{"formula": "the reaction Rh(CO)2* → Rh(CO)* + CO* on Al/Rh-terminated RhAl(110) precovered with 5.9 Al(CH3) per nm²", "case": "1.01 nm² cell", "xc": "r2SCAN+rVV10//rev-vdW-DF2", "remark": "this method puts whole depositions too far uphill; the layer rearranges into a higher form than its reference, and a lower one may exist", "energy change of the surface reaction, each species adsorbed on its own [eV]": -0.75}
{"formula": "an extra S atom in amorphous WN", "case": "in one cell, at the highest saddle of the easiest endless path, with nearby atoms N 2.31, W 2.33, W 2.36, N 2.39, W 2.42, N 2.57, N 2.59, W 2.64, W 2.84 Å away, without zero-point energy", "xc": "r2SCAN", "remark": "not checked against measurements; an unconverged hop may be higher; for H in metallic glasses such barriers are mostly above the measured ones; a learned potential made the glass", "activation energy of permeability (per atom, from triplet-state S2 gas) [eV]": 3.65, "activation energy for diffusion [eV]": 4.71}
{"formula": "amorphous oxide of Ga and Zn in the atomic ratio 1:5", "case": "O atom (neighbours Zn at 1.89 Å (which has 4 O), Zn at 1.91 Å (4 O), Zn at 1.92 Å (4 O)), quenched structure 6, no defects, broadening of 1 eV, energy axis shifted so the ZnO peak matches experiment", "xc": "r2SCAN with a full core hole", "remark": "such values missed their lab check; a learned potential made the glass", "O K-edge absorption threshold (taken at a cross-section of 0.25 Mb) [eV]": 531.64, "center of gravity of the O K-edge absorption from 528 to 548 eV [eV]": 538.54, "E_peak (O K-edge XAS, peak 1 of 2) [eV]": 534.0, "E_peak (O K-edge XAS, 2nd of 2 peaks) [eV]": 544.9}
{"formula": "Pt(111) clean surface", "case": "reaction Br* + H* → HBr (ligand's removal by adsorbed hydrogen; following HBr → Br* + H*), periodic surface cell, 1.07 nm²", "xc": "r2SCAN+rVV10", "remark": "its electronic state is in doubt", "ΔE_ZPE of the reaction, with the products at infinite separation [eV]": -0.05}